Calculated properties

crystal  space group  case  theory  remark  result
2H-WSe2  P63/mmc  +3% biaxial strain in the (0001) plane, other dimensions held  PET-MAD-S 1.6+D3(BJ) (machine-learned potential)  -  strain energy Es 25.28 meV atom⁻¹; half-trace of the in-plane stress tensor (compression negative) 6.089 GPa
W2S3Se  Cm  +2% biaxial strain in the (100) plane, other dimensions held  PBE0  doubtful: it includes the strain energy of another functional's geometry  strain energy Es 7.664 meV atom⁻¹
ScInAlN3  Cm  (001) plane strained biaxially by -3.6%  PET-MAD-S 1.6+D3(BJ) (machine-learned potential)  -  strain energy Es 36.38 meV atom⁻¹; half-trace of the in-plane stress tensor (compression negative) -10.41 GPa
Fe4Ni  Fmmm  +2% biaxial (001) strain at constant perpendicular cell length  EAM (force field)  -  strain energy Es 10.54 meV atom⁻¹; half-trace of the in-plane stress tensor (compression negative) 6.913 GPa